Calculated properties

With r2SCAN+rVV10, we obtain for the (11-20) surface of Ga2Al3P4As (R3m) (7.8 Å film) an electron affinity χ of 4.29 eV.